Calculated properties

Q: What does PBEsol give for the (001) surface of Ti3MoRh [Cmcm] (4.4 Å film)?
A: The mean density of states in a window of roughly ±0.2 eV centred on EF is 0.954 states/eV per atom.

Q: What does HSE06 give for the (10-10) surface of Sc₄RhPt₂Zn [R-3m] (6.6-Å-thick slab)?
A: The mean density of states in a window of roughly ±0.2 eV centred on EF is 0.487 states/eV per atom.

Task: estimate the r2SCAN result for the (11-20) surface of W₂RuNi₂Si₄ [P3m1] (3.9-Å-thick slab) (remark: doubtful: the average over energy may be far from the value at the Fermi level itself, and can even change the other way).
Answer: mean density of states in a window of roughly ±0.2 eV centred on EF 0.655 states/eV per atom

Task: estimate the MS-PBEl result for Zr₂TiCu [P4/mmm].
Answer: mean density of states in a window of roughly ±0.2 eV centred on EF 0.760 states/eV per atom and ⟨vF⟩ 2.851 10⁵ m/s